First-principles data

Compound, System, Theory, Remark, Result
a Ga dangling bond (backed by two As and one O) near the interface of Al2O3 on cation-terminated In0.5Ga0.5As(001), "0.5 Å into the In0.5Ga0.5As from interface 2, the lower cation-terminated (001) face of In0.5Ga0.5As against Al2O3, total charge 0, reaction: Ga• + H2S → Ga-SH + H", RPBE, "one path at one site in one model; the released atom ends up bonded, not free; not checked against measurements", "EIS − E(DB⁰) − E(H2S, gas) 0.79 eV; TS energy referenced to the separated reactants, neutral dangling bond and gas-phase H2S 1.75 eV"
Si dangling bond (three C back bonds) near the interface of SiO2 with the polar faces of 4H-SiC, "0.8 Å into the 4H-SiC from interface 1, the Si face, (0001), of 4H-SiC against SiO2, total charge 0, reaction: Si• + H2S → Si-SH + H", DFT-HSE06, one path at one site in one model; not checked against measurements, "EIS − E(DB⁰) − E(H2S, gas) 0.85 eV; energy change from the isolated neutral dangling bond and gaseous H2S to the final state 2.44 eV"